LiMg₂ScSe₄ (P2/m, monoclinic) by DFT (r2SCAN) → electric field gradient Vzz at Li 0.014 ×10²¹ V/m², lithium electric field gradient (EFG) asymmetry parameter 0.31, absolute value of eQV_zz/h at the lithium nucleus 0.014 MHz, highest NQR transition frequency for Li 0.007 MHz, electric field gradient Vzz at Sc -1.54 ×10²¹ V/m², scandium electric field gradient (EFG) asymmetry parameter 0.05
MgZrZn2 (P4/mmm) by DFT (r2SCAN) → nearest-neighbour Mg–Zn distance 2.81 Å, nearest-neighbour Zr–Zn distance 2.91 Å
Be(NH₃)₂F₂ (P2₁/c, monoclinic) by r2SCAN+rVV10 → elastic stiffness C46 -4.7 GPa
Li₂CaNpS₄ (I-4m2, tetragonal) by DFT (r2SCAN) → in-plane (ab) electron effective mass 4.3 m₀
Ba₂MgPd₄Sb₃ (P-4m2, tetragonal) by DFT (r2SCAN) → DOS at EF with SOC 0.48 per eV per atom
Sb₂OSe₂ (C2/m, monoclinic) by r2SCAN+rVV10 → electric field gradient Vzz at O -8.34 ×10²¹ V/m², oxygen electric field gradient (EFG) asymmetry parameter 0.28, absolute value of eQV_zz/h at the oxygen nucleus 5.16 MHz, highest NQR transition frequency for O 1.53 MHz
Rb₂TlPa₃Se₈ (Cm, monoclinic) by r2SCAN+rVV10 → DOS(EF) 0.34 per eV per atom
V₄CrRu (Cmmm, orthorhombic) by DFT (r2SCAN) → reflectivity for light of wavelength 450 nm 58 %, reflectivity for light of wavelength 550 nm 63 %, reflectivity for light of wavelength 633 nm 60 %, reflectivity for light of wavelength 650 nm 60 %